First-principles data

compound  space group  case  method  result
Ti₅Se₄  I4/m  -  PBE  elastic shear modulus 46 GPa; modulus of elasticity 116 GPa
ZrNi2Be3  P6/mmm  -  r2SCAN  elastic shear modulus 87 GPa; modulus of elasticity 223 GPa
LaNiBi₂  P2₁/m  -  r2SCAN  elastic shear modulus 30 GPa; modulus of elasticity 79 GPa
BaPdP₂  Cmcm  -  r2SCAN  elastic shear modulus 31 GPa; modulus of elasticity 79 GPa
HfB  Cmcm  -  PBE  elastic shear modulus 161.3 GPa; modulus of elasticity 380 GPa
Hf₂Ru₃RhSi₂  Pn3̄m  -  PBE  elastic shear modulus 60.9 GPa; modulus of elasticity 167 GPa
CeRhIn  P-62m  -  PBE  elastic shear modulus 24.6 GPa; modulus of elasticity 68 GPa
KTa₂NbO₈  Cmcm  -  r2SCAN+rVV10  elastic shear modulus 27.2 GPa; modulus of elasticity 72.6 GPa
Sc2Ni2In  P4/mbm  -  r2SCAN  elastic shear modulus 46.3 GPa; modulus of elasticity 121 GPa
La2SiB7  Cmmm  -  r2SCAN  elastic shear modulus 132.1 GPa; modulus of elasticity 308 GPa
ZrVSi  P4/nmm  -  r2SCAN  elastic shear modulus 78 GPa; modulus of elasticity 202 GPa
HfOs₂  Fd3̄m  -  r2SCAN  elastic shear modulus 94 GPa; modulus of elasticity 254 GPa
ScNi  Pnma  -  r2SCAN  elastic shear modulus 29 GPa; modulus of elasticity 80 GPa
LaPtCd  P6̄2m  -  r2SCAN  elastic shear modulus 28 GPa; modulus of elasticity 77 GPa
ScMgIn  P3m1  spin polarization neglected  r2SCAN  elastic shear modulus 27.3 GPa; modulus of elasticity 71 GPa
ThCr2Si2-type ScCo₂Si₂  -  -  r2SCAN  elastic shear modulus 105.5 GPa; modulus of elasticity 263 GPa
TaNb2O3  P4/mmm  -  r2SCAN  elastic shear modulus 164 GPa; modulus of elasticity 409 GPa
ScTi2AlC4  Immm  -  r2SCAN  elastic shear modulus 165 GPa; modulus of elasticity 395 GPa
SrEuGe₂  Amm2  -  r2SCAN  elastic shear modulus 32 GPa; modulus of elasticity 77 GPa
RbNaSi2H6  Cm  -  r2SCAN  elastic shear modulus 5.2 GPa; modulus of elasticity 13 GPa
Ba₂Be₃O₅  P321  -  r2SCAN  elastic shear modulus 50 GPa
Rb₂Hg₇  P3̄m1  -  r2SCAN  elastic shear modulus 6 GPa; modulus of elasticity 15 GPa
GeW₃O₈  P3m1  -  r2SCAN  elastic shear modulus 145 GPa; modulus of elasticity 358 GPa
high-pressure orthorhombic FeP₄  -  -  PBE  elastic shear modulus 119 GPa; modulus of elasticity 278 GPa